first TS of the aqueous Si(OH)<sub>3</sub>-N(CH<sub>3</sub>)SiH<sub>3</sub> + H<sub>3</sub>PO<sub>4</sub> reaction (Si-N bond breaking, cluster model of SiCN), 3 further explicit waters, etchant at 1 mol/L, associative path; at this point: Si-O forms; B3LYP-D4/C-PCM; interatomic distance r(Si-N) for the bond to the departing group 1.874 Å; absolute value of the imaginary frequency 67 cm⁻¹; forming Si–O bond distance 2.502 Å; bond angle between the attacking and departing groups 174 deg
the gas-phase dissociative ionization e⁻ + SbMe2(NiPr2) → SbMe(NiPr2)⁺ + CH3 + 2 e⁻; r2SCAN-D4//ωB97X-D3(BJ) (remark: not checked against measurements); thermochemical threshold at 0 K 8.35 eV
hydroxylated monoclinic ZrO<sub>2</sub>(-111) surface (4.5 bridging OH/nm²), Zr atom (in Br3Zr; bonded to 3 Br, and to 3 O of the surface) of the adsorbed product of the step O-H* + ZrBr4 → O-ZrBr3* + HBr, θ = 0.75 nm⁻²; r2SCAN ΔSCF on r2SCAN+rVV10 geometries (remark: not checked against measurements; the product may have lower forms; less sure for a transition metal in a compound); Zr 3d5/2 binding energy shift relative to Zr bonded to 4 Br in gas-phase ZrBr<sub>4</sub> -2.36 eV; ΔBE_initial(Zr 3d5/2) vs. Zr bonded to 4 Br in ZrBr<sub>4</sub>(g) -1.41 eV; final-state contribution to the Zr 3d5/2 core-level shift relative to Zr bonded to 4 Br in gas-phase ZrBr<sub>4</sub> -0.95 eV
adsorbed I atom on the Al-terminated Al<sub>3</sub>Ti(110) surface precovered with 10.7 C atoms/nm², slab cell with a surface area of 1.4 nm²; rev-vdW-DF2 (remark: this method missed its lab check on clean surfaces; the surface itself rearranges; the layer rearranges into a lower form than its reference; the layer has a lower arrangement that the search missed; may include a further rebuilding of the surface); ΔE<sub>ads</sub> (negative for stable adsorption) -3.68 eV
Al(dmap) adsorbed on Al/Cu-terminated θ-CuAl2(101), dmap: 1-dimethylamino-2-propoxide; r2SCAN+rVV10//rev-vdW-DF2 (remark: the same calculation in rev-vdW-DF2 missed its lab check); formation energy referenced to solid Al and gas-phase CH<sub>4</sub>, H<sub>2</sub>O, NH<sub>3</sub> and H<sub>2</sub> 2.29 eV
amorphous phase of In-Ga-Zn-O with 3:2:1 cation stoichiometry, O atom (bonded to 3 In; 2.34 Å from the defect) at interstitial H (charge -1; as H on metal; nearest metals Ga at 1.7 Å, In at 2.1 Å, In at 2.1 Å, In at 2.9 Å and Ga at 3.2 Å); DFT-r2SCAN (remark: such values missed their lab check; a learned potential made the glass; usually not the lowest form at this charge); nuclear quadrupole coupling constant C_Q of ¹⁷O 4.75 MHz; electric-field-gradient (EFG) asymmetry η 0.85
a shorted capacitor of tetragonal (P4mm) KNbO3 (001) between TiN(001) electrodes, 16 cation planes thick, ending in NbO2 below and KO above, rock-salt TiN strained to fit the film, started as one domain, polarized toward the top interface, polarity named as it started; r2SCAN+rVV10 (remark: not checked against measurements; the electrode is strained by up to 6.0%; the film split into two opposed domains, so its polarization and field are only means; carriers spilled into the film in r2SCAN+rVV10, so barriers and fields reflect a pinned band edge, not the interface; rough, as the potential in the film isn't linear); out-of-plane electric field in the film (negative when opposite to the polarization) -1.0 MV/cm
beta-gallium(III) oxide, (Mg<sub>Ga</sub>–Zn<sub>Ga</sub>) defect complex, charge -1, spin 1/2, on the Ga site with 4 O at a mean 1.84 Å and the Ga site with 6 O at a mean 2.00 Å, about C1 symmetry, nucleus: Zn with 4 O at 1.89 to 1.99 Å, part of the defect, 1.99 Å from the atom with the most spin; DFT-HSE06 (remark: the isotropic part lacks core polarization); ⁶⁷Zn A-tensor principal value closest to zero -11.1 MHz; principal component of A(⁶⁷Zn) with the second-largest absolute value -11.6 MHz; ⁶⁷Zn HFC tensor eigenvalue of greatest magnitude -16.0 MHz